When calcium- and silicon-codoped wurtzite AlN, with 16.7% and 16.7% of cation sites occupied, respectively ((0001) film, biaxial strain ε = +1%, one Al32Ca8Si8N48 quasirandom cell, no domain walls) is calculated with r²SCAN+rVV10 (remark: not checked against measurements), the C11 is 300 GPa, the C12 is 119 GPa, the C13 is 100 GPa, the C33 is 282 GPa and the C44 is 96 GPa.

When polar orthorhombic (Pca21) ZrO2 with Ga on 12.5% of the cation sites and F on 6.25% of the anion sites (stress-free, one quasi-random Zr28Ga4O60F4 cell, single domain, axis 1 the long one and 3 along the polarization as counted from fluorite) is calculated with r²SCAN (remark: not checked against measurements), the C11 is 269 GPa, the C22 is 353 GPa, the C33 is 363 GPa, the C23 is 126 GPa, the C13 is 77 GPa and the C12 is 103 GPa.

We ran r²SCAN on In-substituted wurtzite GaN (16.7% cation-site substitution) ((0001) film, biaxial strain ε = 0%, one Ga40In8N48 quasirandom cell, no domain walls) (remark: not checked against measurements) and found that its C11 is 329 GPa, its C12 is 128 GPa, its C13 is 96 GPa, its C33 is 358 GPa and its C44 is 87 GPa.

When wurtzite AlN with Zn on 16.7% of the cation sites and Si on 16.7% of the cation sites ((0001) film at +3% biaxial strain, one quasi-random Al32Zn8Si8N48 cell, single domain) is calculated with r²SCAN (remark: not checked against measurements), the C11 is 327 GPa, the C12 is 90 GPa, the C13 is 98 GPa, the C33 is 311 GPa and the C44 is 118 GPa.